{"compound": "In-Ga-Zn oxide (amorphous, 1:4:1 metal atomic ratio)", "system": "Ga atom (bonded to 4 O; 3.84 Å from the defect) at an O vacancy (charge 0; the missing O was bonded to 2 Ga and 1 Zn; nearest metals Zn at 1.3 Å, Ga at 1.5 Å, Ga at 2.9 Å, Ga at 3.2 Å and Ga at 3.3 Å)", "method": "r2SCAN", "remark": "not checked against measurements; a learned potential made the glass; with the core hole its sign may differ", "initial-state Ga 1s binding-energy shift (relative to its element's mean in the defect-free film) [eV]": -0.05, "initial-state Ga 1s binding-energy shift (relative to the same atom without the defect) [eV]": -0.40}
{"compound": "ZnF2(110) slab", "system": "ligand transfer F* + BBr3 → Br* + BFBr2, which hands Br to a top Zn atom (originally bonded to 5 F), 1.65 nm^2 surface supercell", "method": "HSE06-D3(BJ)//r2SCAN+rVV10", "remark": "r2SCAN+rVV10 missed its lab check on barriers; a higher saddle may lie on the way; a lower path may exist", "activation barrier (from the adsorbed state) [eV]": 0.41, "transition-state energy (relative to the separated reactants) [eV]": -1.14, "reverse barrier (from the adsorbed products) [eV]": 0.11}
{"compound": "hydroxylated m-HfO2(-111) slab with 2.3 singly coordinated and 2.3 bridge-bonded OH groups per nm² of surface", "system": "surface Hf atom (bonded to 5 O, and to C of the adsorbate; 1.8 Å below the adsorbate-free surface's top heavy atom) beside intact adsorbed CF2, surface coverage 0.76 nm⁻²", "method": "r2SCAN on r2SCAN+rVV10 geometries", "remark": "at best metastable, as a reacted form is lower; a bond of the surface opens", "Bader charge of Hf (ground state) [e]": 2.57, "Bader charge of Hf (with the core hole, counting its charge) [e]": 2.66}
{"compound": "B2Zr", "space_group": "P6/mmm", "system": "interstitial vanadium diffusion", "method": "PBEsol on r2SCAN geometries", "remark": "not checked against measurements; may not be converged with the cell's size", "solution energy at the highest saddle (against bulk V) [eV]": 11.02}
{"compound": "bromine-doped In2O3 (Ia-3) containing 4.8×10²⁰ cm⁻³ of substitutional Br_O (1.04% of that sublattice)", "system": "periodically repeated neutral dopants, lattice constants fixed at the undoped r2SCAN values, no SOC", "method": "TASK on r2SCAN geometries", "remark": "not checked against measurements", "dopant scattering potential for electrons (rms matrix element times cell volume, between states 0.54 Å⁻¹ apart and 0.99 eV from the band edge) [eV Å³]": 40}
{"compound": "AlN(10-10) fully covered with Al-NH2 and N-H groups (one NH2 per top Al, one H per top N)", "system": "Br atom (no bond to the surface; accepting 4 H bonds from N) of reacted HBr (split into Br (with no bond to the surface) and H (on N)), surface coverage 1.08 nm⁻²", "method": "r2SCAN ΔSCF on r2SCAN+rVV10 geometries", "remark": "its lab check passed, but had no case like this; other products may be lower", "core-level Br 3d5/2 binding energy (from the vacuum level of the adsorbate-free surface, calibrated to one measured line) [eV]": 71.70}
{"compound": "adsorbate-free Re(0001) surface", "system": "ordered monolayer of the phosphonic acid C8H19O3P (R-PO(OH)2 → RPO3H* + ½ H2, R = octyl)", "method": "optB88-vdW on rev-vdW-DF2 geometries", "remark": "not checked against measurements; a small difference, which magnifies errors", "reaction energy per added molecule (on going from 3.81 to 4.36 per nm², negative if favourable) [eV]": -3.5, "reaction energy per added molecule (on going from 4.36 to 5.08 per nm², negative if favourable) [eV]": -3.4}
{"compound": "first transition state in the aqueous cleavage of the B-O bond of BF2-OSi(OH)3 (a cluster model of borosilicate glass) by two HF", "system": "3 further explicit waters, etchant at 1 mol/L, its parts already together, associative path; at this point: B-F forms and 3 H transfers", "method": "ωB97M-V/SMD//B3LYP-D4", "B-O Wiberg bond order (bond to the leaving group)": 0.99, "intrinsic atomic orbital charge on the central B [e]": 1.11, "intrinsic atomic orbital charge on the leaving O [e]": -0.88, "B-F Wiberg bond order (forming bond)": 0.15}
{"compound": "a-In-Zn-O (cation ratio In:Zn = 1:5)", "system": "O atom (neighbours Zn at 1.95 Å (which has 4 O), Zn at 2.01 Å (4 O), Zn at 2.01 Å (4 O), In at 2.19 Å (5 O)), sample 2, generated by quenching, no defect introduced, smeared by 1 eV, energy axis anchored to the peak position measured for ZnO", "method": "r2SCAN with a full core hole", "remark": "not checked against measurements; a learned potential made the glass", "peak cross-section of the O K-edge absorption (1st of 4 peaks) [Mb]": 0.97, "peak cross-section of the O K-edge absorption (2nd of 4 peaks) [Mb]": 0.89, "peak cross-section of the O K-edge absorption (3rd of 4 peaks) [Mb]": 0.50, "peak cross-section of the O K-edge absorption (4th of 4 peaks) [Mb]": 0.44}
{"compound": "CH3C(O)2CHC(CH3)O(ads) on Ir(100)", "method": "rev-vdW-DF2", "remark": "this method missed its lab check", "formation energy (against CH4(g), H2O(g) and H2(g)) [eV]": 4.21}
{"compound": "Cl/Pd(111) with 1.3 Cl atoms nm⁻² adsorbed on the originally clean surface", "system": "0.79 nm^2 surface supercell", "method": "RPBE//r2SCAN+rVV10", "remark": "its electronic state is in doubt; r2SCAN+rVV10 missed its lab check on level shifts; r2SCAN+rVV10's magnetism here may be an artefact", "work function [eV]": 5.12, "change in work function from the unmodified surface [eV]": 0.10}
{"compound": "H2PO4⁻-induced splitting of MoO2(OH)-OMoO2OH (MoO3 model cluster) at its Mo–O bond under aqueous conditions", "system": "pathway other than the lowest located, new ligand first coordinates at the metal center, 3 additional waters treated explicitly, 1 molar etchant", "method": "r2SCAN-D4/SMD//B3LYP-D4", "remark": "this method missed its lab check; the vibrations don't confirm a saddle; the metal has fewer neighbors than in many solids, so may react far more easily than its film; the metal may hold too few waters; ωB97M-V's barriers on metals are below measured ones; forms with a further bridge, which can be much lower, were left out", "Gibbs energy barrier at 25 °C (largest rise from the reactants or any minimum reached first) [kJ/mol]": 29.0}